[ωB97M-V//ωB97X-D3(BJ)] the gas-phase dissociation allyl⁻ → CH2=C=CH2 + H⁻, parent molecule: allyl radical (remark: not checked against measurements): E_diss at 0 K = 2.10 eV
[r2SCAN+rVV10] bare (110)-oriented molybdenum surface, surface Mo atom (bonded to 10 Mo, and to Mo of the adsorbate; level with the adsorbate-free surface's top heavy atom) beside reacted MoF6 (split into F4Mo (on Mo) and 2 × F (on Mo)), coverage 0.89 per nm² (remark: other products may be lower): shortest Mo–Mo bond = 2.63 angstrom, largest bond length d(Mo–Mo) = 3.22 angstrom, molybdenum–molybdenum bond length to the adsorbed species = 2.46 angstrom
[r2SCAN+rVV10] hydroxylated (101) face of α-cristobalite SiO2 with 4.9 OH nm⁻² present as single silanols, gain peak (mostly the antisymmetric C-H stretch of CH3 bonded to In) in the infrared difference spectrum (after less before, reacting groups only, field normal to the surface, 20 cm-1 line width) of the step O-H* + InMe3 → O-InMe2* + CH4, 1.6 nm² cell (remark: such values missed their lab check in r2SCAN+rVV10; the product may have lower forms): harmonic frequency = 3127 1/cm
[one-shot HSE06 on r2SCAN+rVV10 orbitals and geometries] freestanding (110)-oriented cubic fluorite CeO2 (Fm-3m) film 8 cation layers thick, in-plane lattice relaxed, with areas as cut, bare (remark: this method missed its lab check; the k-mesh can miss a band edge): ionisation energy I from bulk E_v (mean of top and bottom faces) = 6.06 eV
[PBEsol on HSE06 geometries] monoclinic HfO2, Mn_Hf, charge -1, spin 2, about C1 symmetry, nucleus: Hf with 7 O at 2.04 to 2.25 Å, 3.1 Å from the atom with the most spin: spin density integrated over the atom's Voronoi cell = 0.006 electrons
[r2SCAN+rVV10] (di-sec-butylamino)silane adsorbed on bare Cu(111), coverage 1.14 per nm², intact: surface distortion energy = 0.06 eV, deformation energy of the adsorbate = 1.30 eV, interaction energy of adsorbate and substrate frozen in their adsorbed geometries = -2.72 eV, non-local van der Waals contribution to the adsorption energy = -0.86 eV
[DFT (r2SCAN)] an extra Zn atom in amorphous TaN, relaxed from the largest voids, mean over sites (remark: a learned potential made the glass): q_Bader(Zn) at the lowest-barrier saddle point = 0.51 e, atoms-in-molecules (AIM) volume of Zn at the saddle of the easiest diffusion jump = 12.0 Å3, Zn magmom at the transition state of the easiest hop = 0.0 μB, first-neighbor distance of Zn at the saddle of the hop with the lowest activation energy = 1.96 angstrom
[r2SCAN on r2SCAN+rVV10 geometries] Si0.5Ge0.5(100)-(2×1):H with one H per dimer atom, surface Si atom (bonded to H, Si and Ge, and to O of the adsorbate; level with the adsorbate-free surface's top heavy atom) beside reacted Hf(OMe)4 (inserted into a surface Ge-Si bond), coverage 0.82 per nm² (remark: one random arrangement of the alloy; other products may be lower): Si Bader charge (ground state) = 1.34 e, q_Bader(Si) with the core hole (hole charge included) = 0.59 e
[PBEsol on HSE06 geometries] monoclinic ZrO2, H_i–F_O complex, charge +1, spin 1/2, on the O site with 3 Zr at a mean 2.09 Å, about C1 symmetry, nucleus: Zr with 6 O at 2.11 to 2.21 Å and 1 F at 2.23 Å, with the most spin (remark: this charge is never the stable one): spin density integrated over the atom's Voronoi cell = 0.298 electrons
[PW6B95-D3(BJ)//ωB97X-D3(BJ)] gas-phase formation of BClF2 and BCl2F from BF3 and BCl3 via ligand exchange (remark: not checked against measurements): enthalpy change from reactants to products at 298 K = 5.2 kJ mol⁻¹
[optB88-vdW//rev-vdW-DF2] surface reaction C5H5* → cyclo[CCHCHCHCH]* + H* over W(110) (remark: not checked against measurements): reaction energy for separately adsorbed reactants and products = -0.25 eV
[r2SCAN+SOC] La5Ru3Al2 [I213], r2SCAN structure: average carrier speed at the Fermi level = 2.53 ×10⁵ m/s
[harmonic transition-state theory on optB88-vdW//rev-vdW-DF2] reaction chain-C6* → CCCCC* + C* on Al/Sc-terminated Al3Sc(111), chain-C6: a chain of bare carbon atoms (remark: the same calculation in rev-vdW-DF2 missed its lab check on barriers; the surface itself rearranges): log10(k_1/s⁻¹), forward step, T = 200 °C = -0.6, log10(k_1/s⁻¹), forward step, T = 300 °C = 1.7, log10(k_1/s⁻¹), forward step, T = 400 °C = 3.3
[DFT (LDA)] Ruddlesden-Popper-type Sr3Ti2O7, (001) film clamped to the lattice of SrMoO3, space group Cmc21, the ideal Ruddlesden-Popper cell's axes a ≤ b (remark: not checked against measurements; functionals give different space groups; the cell is polar, so this may be a frozen ferroelectric's response): ionic dipole moment per unit volume from formal charges = 9.9 μC/cm²
[RPBE on rescaled r2SCAN geometries] WSi2 [I4/mmm], freestanding 1.78-nm-thick (101)-oriented thin film, 18 atomic layers, both faces Si-terminated and cut 0.99 Å above the next W layer: DOS at E_F = 0.412 states/(eV atom)
[DFT (PBEsol)] single Ru adatom at a square-microfacet (A-type) step on Ru(0001) with Sb occupying every third site along its edge (remark: the adatom is metastable, as it's lower once it enters or rearranges the surface; functionals disagree on its spin; the added element's arrangement is assumed): d_NN(Ru) at the step foot = 2.45 angstrom, AIM atomic charge at the step's foot = -0.03 e, absolute value of the Hirshfeld magnetic moment at the step's foot = 0.00 μB
[transition-state theory with Eckart tunneling on r2SCAN-D4//ωB97X-D3(BJ)] gas-phase protolysis Ir(MeCp)(chd) + N2H4 → Ir(NH2NH)(chd) + MeCpH, MeCpH: 1-methylcyclopentadiene, chd: 1,3-cyclohexadiene (remark: the same calculation in ωB97M-V missed its lab check on rates): decadic logarithm of the reaction rate constant in cm³ per molecule per second at 100 °C in the high-pressure limit = -31.7, decadic logarithm of the reaction rate constant in cm³ per molecule per second at 200 °C in the high-pressure limit = -28.2, decadic logarithm of the reaction rate constant in cm³ per molecule per second at 300 °C in the high-pressure limit = -25.9, decadic logarithm of the reaction rate constant in cm³ per molecule per second at 400 °C in the high-pressure limit = -24.3
[dielectric-dependent range-separated hybrid r2SCAN] an adatom of W on free-standing monolayer WS2 (2H) under 2% biaxial tension (remark: the same atoms are lower as another defect; such values missed their lab check): trap level E_t − E_v (+/0) = 0.72 eV, trap depth E_c − E_t (+/0) = 1.70 eV, position of the +1/0 defect transition level relative to E_vac = -5.60 eV, trap level E_t − E_v (0/-) = 2.08 eV, trap depth E_c − E_t (0/-) = 0.34 eV, position of the 0/-1 defect transition level relative to E_vac = -4.24 eV
[DFT (PBEsol)] Ruddlesden-Popper Sr3Ti2O7, (001) film clamped to the lattice of SrRuO3, space group I4/mmm (remark: not checked against measurements): calculated band gap = 1.9 eV
[HSE06 + transition-state theory with r2SCAN prefactors] interstitial H in amorphous InGaZnO4 of low density (4.75 g/cm³), 168-atom sample no. 3 (remark: a learned potential made the glass; the activation energy is too high, to judge by measurements): log₁₀(D / cm² s⁻¹) at 100 °C for E_F = E_CBM, including trapping at q = -1 = -23.4, log₁₀(D / cm² s⁻¹) at 200 °C for E_F = E_CBM, including trapping at q = -1 = -18.8, log₁₀(D / cm² s⁻¹) at 300 °C for E_F = E_CBM, including trapping at q = -1 = -15.8, log₁₀(D / cm² s⁻¹) at 400 °C for E_F = E_CBM, including trapping at q = -1 = -13.6
[r2SCAN+rVV10] substitutional Mo on the Te site in freestanding 2H-MoTe2 monolayer (remark: such values missed their lab check): trap level E_t − E_v (2+/+) = -0.50 eV, trap depth E_c − E_t (2+/+) = 1.67 eV, position of the +2/+1 defect transition level relative to E_vac = -5.58 eV, trap level E_t − E_v (+/0) = 0.15 eV, trap depth E_c − E_t (+/0) = 1.03 eV, position of the +1/0 defect transition level relative to E_vac = -4.93 eV
[HSE06 ΔSCF] amorphous Al2O3 on an amorphous InGa3Zn2O8 substrate, Zn atom (bonded to 4 O at 1.89 to 2.19 Å; 2.9 Å from the defect's centre; 0.4 Å into the amorphous InGa3Zn2O8 from the interface) at an O vacancy with added 2 H (charge +4; 1.1 Å into the amorphous Al2O3 from the interface) in a stack (remark: atoms' shifts narrowly missed their lab check; one small model of the interface; includes a wider rearrangement of the stack; atoms move off their sites; the passivant doesn't stay bonded at the defect): Zn 2p chemical shift relative to the same atom in the absence of the defect = 1.44 eV
[r2SCAN+rVV10] wurtzite Al0.67Sc0.33N with La on 8.33% of the cation sites, stress-free, one quasi-random Al28Sc16La4N48 cell, uniform polarization reversal through the layered hexagonal structure (remark: not checked against measurements): ferroelectric switching barrier = 151.6 meV per formula unit, E_reversed − E_initial (dopants fixed in place) = 11.4 meV per formula unit, P_sp (half the switching charge along c) = 104.3 μC/cm²
[DFT (r2SCAN)] an O vacancy in a stack of monoclinic HfO2(001) between TiN(111) electrodes, 4.5 Å from the electrode's outer plane at interface 1, in the monoclinic HfO2, at a site bonded to 3 Hf, 6.3×10¹³ per cm² (remark: one site in one model; not checked against measurements): formation energy with the electron reservoir at the electrode Fermi level and O2 molecules as the atomic reservoir = 6.76 eV, energy to scavenge this O into the electrode by exchange with an inner N, which moves towards or into the interface (ΔE < 0 favourable) = 6.68 eV, scavenging energy for moving this site's O into an existing N vacancy in the electrode (negative = favourable) = 1.92 eV, energy cost of taking O from this site to the nearer interface (negative = energy gain) = 1.41 eV
[PBE0-D3(BJ)//ωB97X-D3(BJ)] the gas-phase dissociation SiMe3(OEt) → SiMe2(OEt) + CH3 (remark: not checked against measurements): bond dissociation energy (BDE) at 0 K = 3.83 eV
[rev-vdW-DF2] MoCl4_ads + H_ads → MoCl3_ads + HCl_ads on Mo2N(001) (β phase, Mo/N-terminated) (remark: this method missed its lab check; only an estimate, as no saddle converged): ΔE‡ from the separately adsorbed reactants = 2.59 eV
[scalar-relativistic CCSD(T)] pair of neutral O and Hf atoms in vacuum, lowest electronic state found, relative to the separate atoms (remark: not checked against measurements; lacks spin-orbit coupling, which matters here): interatomic potential at 0.8 Å = 141.3 eV, interatomic potential at 0.9 Å = 78.87 eV, interatomic potential at 1 Å = 43.62 eV, interatomic potential at 1.1 Å = 22.27 eV, interatomic potential at 1.2 Å = 9.187 eV, interatomic potential at 1.3 Å = 1.065 eV
[ωB97M-V//ωB97X-D3(BJ)] gas-phase dissociative electron attachment e⁻ + ZnEt(SH) → Zn(SH) + C2H5⁻ (remark: not checked against measurements): 0 K thermochemical threshold energy = 3.12 eV
[r2SCAN with a full core hole] amorphous In-Ga-Zn oxide (In:Ga:Zn = 5:1:3), O atom (neighbours Ga at 1.87 Å (which has 4 O), Zn at 2.00 Å (4 O), In at 2.15 Å (5 O), In at 2.43 Å (6 O)), defect-free, quenched sample 2, 1 eV broadening, energy scale calibrated to ZnO's measured peak (remark: not checked against measurements; a learned potential made the glass): O K-edge σ_abs at peak 1 of 2 = 1.29 Mb, σ_abs at O K-edge peak 2 of 2 = 0.32 Mb
[RPBE] single Si adatom on bare C54-TiSi2(001) (remark: the same calculation in r2SCAN+rVV10 missed its lab check on barriers; the thin slab distorts; the surface is metastable, as it has a lower form): activation energy for adatom hopping along the easiest direction = 0.968 eV, hopping diffusion barrier along the second easiest direction = 0.970 eV
[PBEsol + non-self-consistent spin-orbit coupling on rescaled r2SCAN geometries] IrAl [Pm-3m], free-standing 0.75 nm thick (100) film, 5 atomic layers, both faces Al-terminated, 300 K, current along [010] (remark: not checked against measurements; run without spin, though it may be magnetic): Sharvin conductance per width G_Sh/W at a Fermi-level offset of -0.2 eV = 4.57 G₀/nm, Sharvin conductance per width G_Sh/W at a Fermi-level offset of -0.1 eV = 5.43 G₀/nm, Sharvin conductance per width G_Sh/W at a Fermi-level offset of +0.1 eV = 7.50 G₀/nm, Sharvin conductance per width G_Sh/W at a Fermi-level offset of +0.2 eV = 8.06 G₀/nm
[DFT (PBEsol)] perovskite SrTiO3 with 4 Sr replaced by Ba in a supercell of 8 formula units, one quasi-random cell, (001) film at +3% biaxial strain, space group Ama2, pseudocubic axes a ≤ b, single domain at 0 K and fixed strain (remark: the same calculation in r2SCAN+rVV10 missed its lab check; for one orientation of the dopants; the cell is polar, so this may be a frozen ferroelectric's response; omits the quantum motion that keeps real SrTiO3 non-polar): secant permittivity along the film normal between ±1 MV/cm = 68.0, induced OOP polarization at a bias field of 1 MV/cm = 5.93 μC/cm², out-of-plane energy storage density at 1 MV/cm = 2.93 J/cm³